First-principles data

gaseous PtCl, name: platinum monochloride / CCSD(T)//ωB97X-D3(BJ) (remark: not checked against measurements; includes a large, rough spin-orbit shift) / adiabatic ionization energy 9.55 eV / vertical electron affinity 2.41 eV / adiabatic electron affinity 2.42 eV / anion vertical detachment energy 2.42 eV
amorphous In-Ga-Zn-O (In:Ga:Zn = 3:1:2), O atom (bonded to 2 In and 2 Ga at 1.91 to 2.28 Å), sample 2, generated by quenching, no defect introduced / DFT (r2SCAN) (remark: such values missed their lab check; a learned potential made the glass) / quadrupole coupling C_Q of ¹⁷O -2.60 MHz / field-gradient asymmetry η 0.39
Y-doped SrTiO3 perovskite with 1 Y on Ti sites and 1 interstitial hydrogen per 4 f.u., zero-stress geometry in P1, lowest-energy atomic arrangement found, axes chosen so that a_pc ≤ b_pc ≤ c_pc / r2SCAN+rVV10 (remark: not checked against measurements) / lattice constant a 3.901 Å / lattice constant b 3.981 Å / lattice constant c 4.151 Å / volume per formula unit 64.46 Å³ / mean bond angle at the anions that join octahedra 163.8 degrees / largest deviation of a cell angle from 90° 0.4 degrees
ring-opening step cyclo[CCCH2CHCCCH2CH]* -> CCH2CHCCCH2CHC* on the Ir(111) surface / harmonic transition-state theory on r2SCAN+rVV10//rev-vdW-DF2 (remark: the same calculation in rev-vdW-DF2 missed its lab check on barriers) / log10 of the forward rate constant in s⁻¹ (200 °C) 0.6 / log10 of the forward rate constant in s⁻¹ (300 °C) 2.8 / log10 of the forward rate constant in s⁻¹ (400 °C) 4.4 / log10 of the backward rate constant in s⁻¹ (300 °C) -4.3
bare α-Al2O3(0001), surface O atom (bonded to 2 Al, and to Si of the adsorbate; 0.1 Å above the adsorbate-free surface's top heavy atom) beside reacted SiH2Cl2 (split into SiH2 (on O) and 2 × Cl (on Al)), coverage 0.73 per nm² / HSE06 ΔSCF on r2SCAN+rVV10 geometries (remark: its lab check passed, but had no case like this; other products may be lower) / core-level O 1s binding energy (from the vacuum level of the adsorbate-free surface, calibrated to one measured line) 536.48 eV / core-level O 1s binding-energy shift (relative to the substrate's own line) 1.24 eV
the reaction N2* → 2 N* on Si-terminated TiSi(210) (axes b < c < a) / RPBE//rev-vdW-DF2 / activation barrier from the adsorbed reactant 1.37 eV / energy of the transition state relative to the gas-phase reactant 1.08 eV
Ta(NMe2)5 adsorbed on hydroxylated bixbyite Y2O3(111), with 3.1 bridging OH per nm², coverage 0.52 per nm², intact / ωB97M-V//r2SCAN+rVV10 (remark: not checked against measurements) / adsorption energy (negative if bound) -1.34 eV
Al4Ca in I4/mmm, 0.2 at% Ca above stoichiometry / PBEsol + transition-state theory with r2SCAN vibrations (remark: the same calculation in r2SCAN missed its lab check on diffusion in compounds; a lower path may exist) / Arrhenius activation energy at 300 °C of the net-transport (not tracer) diffusivity of whole formula units (along c) 2.22 eV / log10 of the net-transport (not tracer) diffusivity of whole formula units in cm²/s at 100 °C (along c) -31.2 / log10 of the net-transport (not tracer) diffusivity of whole formula units in cm²/s at 300 °C (along c) -20.6 / log10 of the net-transport (not tracer) diffusivity of whole formula units in cm²/s at 400 °C (along c) -17.7
β-Ga2O3 in C2/m, Zn_{Ga}, charge 0, spin 1/2, on the Ga site with 4 O at a mean 1.84 Å, about Cs symmetry, nucleus: Ga with 4 O at 1.83 to 1.87 Å, 4.43 Å from the atom with the most spin, mean of 2 alike / r2SCAN on HSE06 geometries / quadrupole coupling eQVzz/h of ⁶⁹Ga -14.7 MHz / net spin on the atom (in its Voronoi cell) 0.000 electrons
the gas-phase dissociative ionization e⁻ + Rh(hfac)(cod) → Rh(hfac) + cod⁺ + 2 e⁻, cod: 1,5-cyclooctadiene, hfac: hexafluoroacetylacetonato / r2SCAN-D4//ωB97X-D3(BJ) (remark: not checked against measurements; a ground state's spin is unsure) / thermochemical threshold energy at 0 K 12.46 eV
gas-phase ion-pair formation e⁻ + Sb(vinyl)3 → Sb(vinyl)2⁺ + C2H3⁻ + e⁻ / PBE0-D3(BJ)//ωB97X-D3(BJ) (remark: not checked against measurements) / thermochemical threshold energy at 0 K 9.27 eV
gas-phase reaction between SiH3N(CH3)2 and CH3 yielding SiH3N(CH2)(CH3) and CH4 by abstraction / PBE0-D3(BJ)//ωB97X-D3(BJ) (remark: the same calculation in ωB97M-V missed its lab check on activation energies) / activation enthalpy at 298 K (from separated reactants, doublet path) 20.0 kJ/mol